formula, space group, theory, cell volume per atom [Å³/atom]
MoBr6, "Im-3m, cubic", rev-vdW-DF2, 41